Compound	Symmetry	Functional	abs. cross section per particle volume (small sphere in water, 400–700 nm) [μm²/μm³]	abs. cross section per particle volume (small sphere in water, 700–1350 nm) [μm²/μm³]
Mg₂ZrPt₉	P4/mmm	r2SCAN	9.7	5.0
MgRh₅Zn₆	Immm	r2SCAN	20	5.3
GeSe	R-3m	r2SCAN+rVV10	6.7	1.7
ZrTi3Se8	R-3m	r2SCAN+rVV10	16	3.0